Simulation summary

1. rhombohedral FeAuF6 (space group R-3, no. 148): LDA+U maximum site-projected spin moment 4.138 Bohr magnetons
2. monoclinic Cs2SiS3 (space group C2/m, no. 12), under uniaxial strain of -0.75% in the [010] direction: SCAN+rVV10 theoretical band gap 3.4 eV
3. SrCu2O2 (space group I41/amd), +1% uniaxial strain along [001]: DFT-HSE06 theoretical band gap 3.2 eV [measured: unstrained SrCu2O2 (I41/amd): band gap = 3.3 eV (298 K)]
4. trigonal BaCaAu2Ag2 (space group P-3m1, no. 164): DFT-HSE06 bulk elastic modulus 46 GPa
5. tetragonal MgCd4Te5 (space group I-4m2, no. 119): MGGAC theoretical band gap 2.3 eV
6. tetragonal Cd9Li (space group P4/mmm, no. 123), constrained to the Ag9Li lattice: DFT-r2SCAN near-Fermi-level density of states (DOS, window half-width ≈ 0.2 eV) 0.285 states/eV per atom
7. trigonal Al3In3P4As2 (space group P3m1, no. 156): DFT-r2SCAN volume 24 A^3/atom
8. monoclinic Hf3MoSi2 (space group P2/m, no. 10): DFT-PBEsol volume 17 A^3/atom
9. tetragonal Au2MgSiTe4 (space group I-4, no. 82): TASK theoretical band gap 0.9 eV
10. monoclinic SnCl3 (space group C2/m, no. 12), under an applied pressure of 6 GPa: rVV10 (remark: doubtful: the cells may differ in a second way, such as a distortion that only some of them made, so their differences needn't come from the stated change) lowest q = 0 optical phonon frequency ν_opt (minus sign if imaginary) -28.93 cm⁻¹
11. tetragonal IrNiCuAl3 (space group P4mm, no. 99): optB88-vdW near-Fermi-level density of states (DOS, window half-width ≈ 0.2 eV) 0.262 states/eV per atom
12. TiAg (space group Pmma), -2.4% biaxial strain in the (010) plane: DFT (LDA) net spin moment 0.3 μB per atom